DFT results

CrGeTe3 (#148) | r2SCAN+rVV10 | m*_DOS (electrons): 0.94 m_0 | effective density of states for electrons at T = 300 K: 2.3e+19 cm^-3 | E(next same-spin CB) − E(lowest CB): 0.54 eV | separation between E_c↑ and E_c↓: 0.17 eV | hole effective mass: 0.63 m_0 | density-of-states mass m_d* for holes: 1.8 m_0
C13H11BrN2O3S (#4) | r2SCAN+rVV10 | m*_DOS (electrons): 9.9 m_0 | effective density of states for electrons at T = 300 K: 7.8e+20 cm^-3 | energy of the next conduction band above the lowest one: 0.00 eV | hole effective mass: 3.1 m_0 | density-of-states mass m_d* for holes: 7.3 m_0 | effective density of states in the valence band at 300 K: 4.9e+20 cm^-3